First-principles data

compound, symmetry, system, theory, "activation energy for sodium migration by the vacancy mechanism along the most favourable path, calculated with HSE06 [eV]"
antifluorite Na2Se, Fm-3m, "ion: Na, by: vacancy, directions: 1", "a search for hops corrected in HSE06 (with a learned potential, which alone relaxed some or all structures)", 0.30